[DFT (r2SCAN)] monoclinic InAl7N8 (Cm, monoclinic), Ti dopant on an In site, alloy with ordered site occupancies: number of unpaired spins in charge state +1 = 0.0, number of unpaired spins in charge state 0 = 1
[DFT (r2SCAN)] CuAu-I GaAlAs2, Rh dopant on a Ga site, alloy with ordered site occupancies (remark: the spin is unsure): number of unpaired spins in charge state +2 = 0.0, number of unpaired spins in charge state +1 = 1, number of unpaired spins in charge state -2 = 2, on-site magnetic moment of Rh in the +1 charge state, integrated over the PAW sphere = 0.44 Bohr magnetons, on-site magnetic moment of Rh in the -2 charge state, integrated over the PAW sphere = 1.05 Bohr magnetons
[DFT (r2SCAN)] rhombohedral ZnInGaO4 (R3m, rhombohedral), Re dopant on an In site (remark: the spin is unsure): number of unpaired spins in charge state +4 = 0.0, number of unpaired spins in charge state +3 = 1, number of unpaired spins in charge state +2 = 2, number of unpaired spins in charge state +1 = 3, on-site magnetic moment of Re in the +3 charge state, integrated over the PAW sphere = 0.81 Bohr magnetons, on-site magnetic moment of Re in the +2 charge state, integrated over the PAW sphere = 1.68 Bohr magnetons
[DFT (r2SCAN)] ZnSe, Ti dopant on a Zn site (remark: the spin is unsure): number of unpaired spins in charge state +2 = 0.0, number of unpaired spins in charge state +1 = 1, number of unpaired spins in charge state 0 = 2, on-site magnetic moment of Ti in the +1 charge state, integrated over the PAW sphere = 0.92 Bohr magnetons, on-site magnetic moment of Ti in the 0 charge state, integrated over the PAW sphere = 1.61 Bohr magnetons
[DFT (r2SCAN)] orthorhombic Ta3N5 (Cmcm, orthorhombic), Ni dopant on a Ta site, occupying 8f with 6 N neighbours at an average 2.09 Å: number of unpaired spins in charge state -1 = 0.0, number of unpaired spins in charge state -2 = 1, number of unpaired spins in charge state -3 = 2, on-site magnetic moment of Ni in the -2 charge state, integrated over the PAW sphere = 0.84 Bohr magnetons, on-site magnetic moment of Ni in the -3 charge state, integrated over the PAW sphere = 1.49 Bohr magnetons
[DFT (r2SCAN)] alpha-quartz SiO2, K interstitial (remark: a lower state may be missing): number of unpaired spins in charge state +1 = 0.0, number of unpaired spins in charge state 0 = 1
[DFT (r2SCAN)] AlN, Si dopant on a N site (remark: the spin is unsure): number of unpaired spins in charge state +5 = 0.0, number of unpaired spins in charge state +3 = 2, number of unpaired spins in charge state +1 = 2, number of unpaired spins in charge state 0 = 1, number of unpaired spins in charge state -1 = 0.0, on-site magnetic moment of Si in the +3 charge state, integrated over the PAW sphere = 0.44 Bohr magnetons
[DFT (r2SCAN)] ferroelectric orthorhombic HfO2, P dopant on an O site, at the 4a Wyckoff position with 3 Hf + 1 O neighbours, average distance 2.21 Å: number of unpaired spins in charge state +7 = 0.0, number of unpaired spins in charge state +3 = 0.0, number of unpaired spins in charge state +1 = 0.0, number of unpaired spins in charge state 0 = 1, number of unpaired spins in charge state -1 = 0.0, on-site magnetic moment of P in the 0 charge state, integrated over the PAW sphere = 0.35 Bohr magnetons
[DFT (r2SCAN)] cubic BN, W interstitial (remark: the spin is unsure; a lower state may be missing): number of unpaired spins in charge state +3 = 1, number of unpaired spins in charge state +2 = 0.0, number of unpaired spins in charge state +1 = 1, number of unpaired spins in charge state 0 = 0.0, number of unpaired spins in charge state -2 = 0.0, on-site magnetic moment of W in the +3 charge state, integrated over the PAW sphere = 0.85 Bohr magnetons
[DFT (r2SCAN)] tetragonal GeSi3 (P-4m2, tetragonal), Ir dopant on a Si site, ordered alloy, Wyckoff position 1c coordinated by 4 Si atoms at 2.36 Å on average (remark: the spin is unsure): number of unpaired spins in charge state +1 = 0.0, number of unpaired spins in charge state 0 = 1, number of unpaired spins in charge state -1 = 0.0, on-site magnetic moment of Ir in the 0 charge state, integrated over the PAW sphere = 0.21 Bohr magnetons
[DFT (r2SCAN)] 4H-SiC (P6_3mc, hexagonal), W dopant on a Si site, Wyckoff 2a site, 4-fold coordinated by C, mean neighbour distance 1.88 Å (remark: the spin is unsure): number of unpaired spins in charge state +2 = 0.0, number of unpaired spins in charge state +1 = 1, number of unpaired spins in charge state 0 = 2, on-site magnetic moment of W in the +1 charge state, integrated over the PAW sphere = 0.76 Bohr magnetons, on-site magnetic moment of W in the 0 charge state, integrated over the PAW sphere = 1.52 Bohr magnetons
[DFT (r2SCAN)] tetragonal PbTiO3, H dopant on an O site, Wyckoff 1b site, 1-fold coordinated by Ti, mean neighbour distance 1.76 Å: number of unpaired spins in charge state +1 = 0.0, number of unpaired spins in charge state 0 = 1
[DFT (r2SCAN)] wurtzite BeO (P6_3mc, hexagonal), Ru interstitial (remark: the spin is unsure; a lower state may be missing): number of unpaired spins in charge state -1 = 1, number of unpaired spins in charge state -2 = 0.0, number of unpaired spins in charge state -4 = 0.0, on-site magnetic moment of Ru in the +5 charge state, integrated over the PAW sphere = 1.95 Bohr magnetons, on-site magnetic moment of Ru in the +4 charge state, integrated over the PAW sphere = 1.40 Bohr magnetons, on-site magnetic moment of Ru in the +3 charge state, integrated over the PAW sphere = 0.78 Bohr magnetons
[DFT (r2SCAN)] fluorite CaF2, O interstitial (remark: the spin is unsure; a lower state may be missing): number of unpaired spins in charge state +1 = 1, number of unpaired spins in charge state 0 = 2, on-site magnetic moment of O in the +1 charge state, integrated over the PAW sphere = 0.60 Bohr magnetons, on-site magnetic moment of O in the 0 charge state, integrated over the PAW sphere = 1.40 Bohr magnetons
[DFT (r2SCAN)] HfZrO4 (Cmmm), Si on Hf's site (remark: the spin is unsure): number of unpaired spins in charge state +3 = 1, number of unpaired spins in charge state +2 = 0.0, number of unpaired spins in charge state +1 = 1, number of unpaired spins in charge state 0 = 0.0, number of unpaired spins in charge state -1 = 1, number of unpaired spins in charge state -2 = 2
[DFT (r2SCAN)] alpha-Al2O3, Mo dopant on an Al site (remark: the spin is unsure): number of unpaired spins in charge state -3 = 0.0, on-site magnetic moment of Mo in the +2 charge state, integrated over the PAW sphere = 0.84 Bohr magnetons, on-site magnetic moment of Mo in the +1 charge state, integrated over the PAW sphere = 1.68 Bohr magnetons, on-site magnetic moment of Mo in the 0 charge state, integrated over the PAW sphere = 2.53 Bohr magnetons, on-site magnetic moment of Mo in the -1 charge state, integrated over the PAW sphere = 1.72 Bohr magnetons, on-site magnetic moment of Mo in the -2 charge state, integrated over the PAW sphere = 0.88 Bohr magnetons
[DFT (r2SCAN)] α-AlF3 (R-3c), interstitial Ru (remark: the spin is unsure; a lower state may be missing; the guest may have taken a host atom's site): number of unpaired spins in charge state +4 = 2, number of unpaired spins in charge state +3 = 1, on-site magnetic moment of Ru in the +4 charge state, integrated over the PAW sphere = 1.65 Bohr magnetons, on-site magnetic moment of Ru in the +3 charge state, integrated over the PAW sphere = 0.91 Bohr magnetons
[DFT (r2SCAN)] A-type La2O3, Ni dopant on a La site: number of unpaired spins in charge state +3 = 2, number of unpaired spins in charge state 0 = 1, number of unpaired spins in charge state -1 = 2, number of unpaired spins in charge state -2 = 1, number of unpaired spins in charge state -3 = 0.0, on-site magnetic moment of Ni in the +3 charge state, integrated over the PAW sphere = 1.05 Bohr magnetons
[DFT (r2SCAN)] alpha-Si3N4 (P31c, trigonal), Br dopant on a N site, 6c site, 3-fold coordinated by silicon, average site–Si distance 1.73 Å: number of unpaired spins in charge state +2 = 0.0, number of unpaired spins in charge state 0 = 0.0, number of unpaired spins in charge state -1 = 1, number of unpaired spins in charge state -2 = 0.0, number of unpaired spins in charge state -3 = 1, on-site magnetic moment of Br in the -1 charge state, integrated over the PAW sphere = 0.04 Bohr magnetons
[r²SCAN+rVV10] orthorhombic GeAsSe (Pnna, orthorhombic), Si interstitial (remark: the spin is unsure; a lower state may be missing; the guest may have taken a host atom's site): number of unpaired spins in charge state 0 = 0.0
[r²SCAN+rVV10] 2H-MoSe2 (P6_3/mmc, hexagonal), B dopant on a Se site: number of unpaired spins in charge state 0 = 1, number of unpaired spins in charge state -1 = 0.0, on-site magnetic moment of B in the 0 charge state, integrated over the PAW sphere = 0.04 Bohr magnetons
[DFT (r2SCAN)] bixbyite In2O3, Ni interstitial (remark: a lower state may be missing): number of unpaired spins in charge state +4 = 0.0, number of unpaired spins in charge state +3 = 1, number of unpaired spins in charge state +2 = 2, on-site magnetic moment of Ni in the +3 charge state, integrated over the PAW sphere = 0.87 Bohr magnetons, on-site magnetic moment of Ni in the +2 charge state, integrated over the PAW sphere = 1.57 Bohr magnetons
[DFT (r2SCAN)] GaP, Ti interstitial (remark: the spin is unsure; a lower state may be missing): number of unpaired spins in charge state +3 = 1, number of unpaired spins in charge state +2 = 2, number of unpaired spins in charge state +1 = 3, number of unpaired spins in charge state 0 = 2, number of unpaired spins in charge state -1 = 1, on-site magnetic moment of Ti in the +3 charge state, integrated over the PAW sphere = 0.69 Bohr magnetons
[DFT (r2SCAN)] ferroelectric LiNbO3, Ru dopant on a Nb site (remark: the spin is unsure): number of unpaired spins in charge state +3 = 0.0, number of unpaired spins in charge state +2 = 1, number of unpaired spins in charge state +1 = 2, number of unpaired spins in charge state 0 = 3, number of unpaired spins in charge state -1 = 2, number of unpaired spins in charge state -2 = 1
[DFT (r2SCAN)] rutile MgF2, Li dopant on a Mg site: number of unpaired spins in charge state 0 = 1, number of unpaired spins in charge state -1 = 0.0
[DFT (r2SCAN)] anatase TiO2, Mn dopant on a Ti site: number of unpaired spins in charge state +3 = 2, number of unpaired spins in charge state 0 = 3, number of unpaired spins in charge state -1 = 4, on-site magnetic moment of Mn in the +3 charge state, integrated over the PAW sphere = 1.60 Bohr magnetons, on-site magnetic moment of Mn in the 0 charge state, integrated over the PAW sphere = 2.77 Bohr magnetons, on-site magnetic moment of Mn in the -1 charge state, integrated over the PAW sphere = 3.57 Bohr magnetons
[DFT (r2SCAN)] monoclinic ScAl7N8 (Cm, monoclinic), P interstitial, alloy with ordered site occupancies (remark: the spin is unsure; a lower state may be missing; the guest may have taken a host atom's site): number of unpaired spins in charge state +5 = 0.0, number of unpaired spins in charge state -3 = 0.0
[DFT (r2SCAN)] GaN, Pd dopant on a Ga site (remark: the spin is unsure): number of unpaired spins in charge state +2 = 1, number of unpaired spins in charge state +1 = 2, number of unpaired spins in charge state 0 = 3, number of unpaired spins in charge state -1 = 2, number of unpaired spins in charge state -2 = 1, on-site magnetic moment of Pd in the +2 charge state, integrated over the PAW sphere = 0.43 Bohr magnetons
[r²SCAN+rVV10] InP, Sn dopant on a P site (remark: the spin is unsure): number of unpaired spins in charge state 0 = 1, number of unpaired spins in charge state -1 = 0.0
[DFT (r2SCAN)] B-Ta2O5, Ir dopant on a Ta site (remark: the spin is unsure): number of unpaired spins in charge state -2 = 0.0, on-site magnetic moment of Ir in the +3 charge state, integrated over the PAW sphere = 0.39 Bohr magnetons, on-site magnetic moment of Ir in the +2 charge state, integrated over the PAW sphere = 0.89 Bohr magnetons, on-site magnetic moment of Ir in the +1 charge state, integrated over the PAW sphere = 1.41 Bohr magnetons, on-site magnetic moment of Ir in the 0 charge state, integrated over the PAW sphere = 1.05 Bohr magnetons, on-site magnetic moment of Ir in the -1 charge state, integrated over the PAW sphere = 0.62 Bohr magnetons
[DFT (r2SCAN)] Si, substitutional Cu atom (remark: the spin is unsure): number of unpaired spins in charge state 0 = 1, number of unpaired spins in charge state -1 = 0.0, number of unpaired spins in charge state -2 = 1, on-site magnetic moment of Cu in the 0 charge state, integrated over the PAW sphere = 0.15 Bohr magnetons, on-site magnetic moment of Cu in the -2 charge state, integrated over the PAW sphere = 0.14 Bohr magnetons
[DFT (r2SCAN)] ceria (CeO2), C interstitial (remark: the spin is unsure; a lower state may be missing): number of unpaired spins in charge state +4 = 0.0, number of unpaired spins in charge state +3 = 1, number of unpaired spins in charge state +2 = 0.0, number of unpaired spins in charge state 0 = 0.0